First-principles data

## tetragonal Hf6CuAuAl4 in I4/mmm
TASK results
average DOS within approximately ±0.4 eV of the Fermi level: 0.604 states/eV per atom

## trigonal GeSn11 in P31m, [0001], [1-100] shear strain component = +1.5%
GGA-PBEsol results
average DOS within approximately ±0.4 eV of the Fermi level: 0.099 states/eV per atom
strain-induced change in total energy: 0.441 meV per atom
τ_shear: 0.279 GPa

## Ga5Al2P3Sb4 in R3m, +1% biaxial strain in the (0001) plane
GGA-PBEsol results
volume per atom: 25.3 A^3/atom

## C2H7N3O2 in P-1, +1.2% biaxial strain in the (010) plane
HSE06+D3 results
me*: 3.20 m0

## rhombohedral silver indium selenide in R-3m, uniaxially strained by +2% along [11-20]
GGA-PBEsol results
average DOS within approximately ±0.2 eV of the Fermi level: 0.366 states/eV per atom
avg. Fermi velocity vF: 4.730 10⁵ m/s
strain-induced change in total energy: 1.705 meV per atom
uniaxial stress (+ tensile, − compressive): 1.375 GPa

## tetragonal TlSnBi in I4mm
M06-SX results
calculated band gap Eg: 0.00 eV

## SbBS in R-3m
HSE results
calculated band gap Eg: 0.00 eV

## trigonal CuAuBiSn2 in P3m1
GGA-PBEsol results
remark: without LO-TO splitting
highest phonon wavenumber at q = 0 (without LO–TO splitting): 182 1/cm

## PtSi2 in Pnnm, on the lattice of PtGe2
rev-vdW-DF2 results
calculated band gap Eg: 0.00 eV

## rhombohedral CdHgZn3S5 in R3m
GGA-PBEsol results
volume per atom: 21.5 A^3/atom

## LiZnSeH in R-3m
PBEsol+D3(BJ) results
remark: doubtful: it relaxed to a cell whose proportions differ from the given one's by over 8%
directionally averaged hole effective mass (harmonic mean): 0.445 m0

## tetragonal Sc5SiTe4 in I4/m, +1.5% isotropic strain within the (001) plane
r²SCAN results
volume per atom: 25.3 A^3/atom

## hexagonal TiZnAl in P63/mmc, uniaxially strained by +1% along [1-100]
HSE results
strain-induced change in total energy: 0.987 meV per atom
uniaxial stress (+ tensile, − compressive): 2.041 GPa

## ZrTaAg8 in C2/m
MS-B86bl results
average DOS within approximately ±0.2 eV of the Fermi level: 0.429 states/eV per atom

## tetragonal Rb3TcO4 in I-42m, uniaxially strained by -2% along [100]
WC results
remark: doubtful
directionally averaged hole effective mass (harmonic mean): 6.589 m0

## orthorhombic Zr2MoGe2Si4 in C222
PET-OMat-S (machine-learned potential) results
remark: without LO-TO splitting
highest phonon wavenumber at q = 0 (without LO–TO splitting): 338 1/cm

## tetragonal BaAlTe2F in P4/mmm
HSEsol results
calculated band gap Eg: 0.00 eV

## cubic Cu4Cd3GeBi4 in P-43m
LDA results
volume per atom: 21.4 A^3/atom

## cubic Cr3Sn in Pm-3n
PET-OMat-S (machine-learned potential) results
volume per atom: 13.6 A^3/atom

## Sc2PdSb3 in P-4m2, +0.75% biaxial strain in the (001) plane
SevenNet-l3i5 (machine-learned potential) results
remark: doubtful: it relaxed to a cell whose proportions differ from the given one's by over 8%
strain-induced change in total energy: 1.123 meV per atom
mean in-plane normal stress in the tension-positive convention: 1.060 GPa

## cubic helium in Fm-3m
mTASK results
calculated minimum direct band gap: 28.32 eV

## LaNi4Si in Cmmm
BLYP results
remark: doubtful: it includes the strain energy of another functional's geometry
E_form: -0.44 eV per atom

## Ge6SSe3Te2 in P3m1
HSE results
calculated band gap Eg: 0.70 eV

## Ga7As6Sb in R3m, +3% biaxial strain in the (0001) plane
GGA-PBEsol results
calculated band gap Eg: 0.00 eV